formula  theory  result
strained Si:Al (N_Al = 9×10¹⁴ cm⁻³, ε = +0.36%)  VASP (r2SCAN)  impurity ionization energy 40.6 meV; r.m.s. radius 2.65 nm; carrier freeze-out temperature 75.7 K
strained Si with [Ga] = 1×10¹⁷ cm⁻³ and ε = +0.45%  VASP (PBEsol)  impurity ionization energy 41.0 meV; r.m.s. radius 2.61 nm; carrier freeze-out temperature 161 K
InP with 1.1×10¹⁵ cm⁻³ Zn at +0.55% strain  VASP (PBEsol)  impurity ionization energy 33.7 meV; r.m.s. radius 2.99 nm; carrier freeze-out temperature 68.2 K
silicon containing 7×10¹³ boron atoms/cm³ and strained by +0.48%  VASP (PBEsol)  impurity ionization energy 34.1 meV; r.m.s. radius 3.06 nm; carrier freeze-out temperature 49.5 K
GaAs:Ge ([Ge] = 1×10¹³ cm⁻³, ε = +0.3%)  effective-mass theory with HSE06 parameters and dopant level  impurity ionization energy 29.2 meV; r.m.s. radius 3.41 nm
GaP with 1.2×10¹⁶ cm⁻³ Mg at +0.45% strain  effective-mass theory with HSE06 parameters and dopant level  impurity ionization energy 45.1 meV; r.m.s. radius 2.50 nm